Simulation summary

cubic SrSiO₃ (space group Pm3̄m) | HSE06 | calculated band gap: 4.73 eV
rhombohedral ordered SnTe₀.₂₅Se₁.₇₅ (space group R3m) | r2SCAN+rVV10 | shear modulus: 24 GPa | Young's modulus: 59 GPa
cubic Mg₃Ga₁₀Sn₃P₁₆ (space group P4̄3n) | r2SCAN | density: 3.84 g/cm³ | energy above competing phases: 22 meV/atom | cohesive energy: 3.51 eV/atom
orthorhombic PtAg₂S (space group Cmcm) | r2SCAN | net magnetic moment: 0.00 μB per atom
Nb3B4 (space group Immm) | r2SCAN | net magnetic moment: 0.00 μB per atom
tetragonal Sr₃Ge₂O₇ (space group I4/mmm) | r2SCAN | formation energy: -2.58 eV per atom
trigonal Zn₁₀Sn₃O₁₃ (space group P3̄m1) | r2SCAN | net magnetic moment: 0.00 μB per atom
triclinic K₂SnO₂ (space group P1̄) | r2SCAN | net magnetic moment: 0.00 μB per atom
Ge4TeSe3 (space group R3m), (11-20) surface | r2SCAN+rVV10 | semilocal electron affinity: 4.26 eV | semilocal ionisation energy: 4.47 eV
hexagonal VRe₃N₂ (space group P6̄m2) | r2SCAN | density: 16.05 g/cm³ | energy above competing phases: -11 meV/atom | cohesive energy: 6.68 eV/atom | states at Fermi level: 0.42 per eV per atom
rhombohedral Ba₅Ta₄O₁₅ (space group R3̄m) | HSE06 | calculated band gap: 4.40 eV [measured: Ba5Ta4O15 (layered perovskite type, P-3m1): band gap 3.9 eV (powder)]
Rb2Zn3Sn2S8 (space group C222) | r2SCAN | net magnetic moment: 0.00 μB per atom
orthorhombic ScGaS₃ (space group Pnma) | HSE06 | calculated band gap: 3.04 eV
(100)-oriented monoclinic Ga₃IrO₆ surface (space group P2₁/m), on: cation | r2SCAN | adsorption energy of H2O on a metal or metalloid ion: -1.42 eV | adsorption energy of NH3 on a metal or metalloid ion: -2.14 eV | adsorption energy of H2O on a metal or metalloid ion less that of NH3: 0.71 eV
tetragonal CaHgMo₂O₈ (space group I4̄) | G0W0 with the Bethe-Salpeter equation (from r2SCAN) (remark: estimated for the indirect exciton, with the direct one at 3.25 eV) | calculated optical gap by G0W0 and the Bethe-Salpeter equation: 3.17 eV
hexagonal TiNb₂B₆ (space group P6/mmm) | r2SCAN | formation energy: -0.89 eV per atom
(001)-oriented monoclinic ordered W₁.₅Mo₀.₅N₃ surface (space group P2₁) | r2SCAN | surface energy: 1.69 J/m²
rhombohedral C₄H₂B₃N₃ (space group R3m) | r2SCAN+rVV10 | density: 2.30 g/cm³ | energy above competing phases: 28 meV/atom | cohesive energy: 6.46 eV/atom
hexagonal RbHgF₃ (space group P6₃cm) | HSE06 | formation energy: -2.06 eV per atom
rhombohedral Zr₃Bi₂N₂ (space group R3̄m) | r2SCAN | shear modulus: 23 GPa | Young's modulus: 60 GPa
Ba3AuO4 (space group Cmmm) | r2SCAN+rVV10 | calculated least direct gap: 1.46 eV
monoclinic V₅O₁₂ (space group C2) | r2SCAN+U | bulk modulus: 116 GPa
orthorhombic CaPdIn₂ (space group Cmcm) | r2SCAN | bulk modulus: 67 GPa
ilmenite-type CdGeO₃ | HSE06 with spin-orbit coupling where it matters, over all directions | mean electron effective mass: 0.25 electron masses